When InAuGe₂O₆ (R3, No. 146) is calculated with DFT (PBEsol), the density of states within about 0.2 eV of the Fermi energy is 0.296 states/eV per atom, the arithmetic mean of the Voigt and Reuss shear moduli is 67.75 GPa, the Hill-averaged Young's modulus is 178.1 GPa, the single-crystal elastic constant C11 is 299.9 GPa, the single-crystal elastic constant C12 is 153.2 GPa and the single-crystal elastic constant C13 is 86.10 GPa.